Simulation summary

crystal, space group, system, theory, remark, E_vac − E_CBM [eV], observed
In2SeS, Cm, "sheet, 2 layers", PBE+D3(BJ), doubtful, 4.76, -
SiO₂, #4, "(100) surface plane, 13.0 Å slab", GGA-PBEsol, -, 4.85, SiO2 (phase not stated): electron affinity 0.9 eV
Al₃PAsSb, #8, "(010) surface plane, 6.1 Å slab", revPBE, -, 4.88, -
HgZnSTe, #160, "(112̄0) surface plane, 6.5 Å slab", GGA-PBE, -, 4.41, -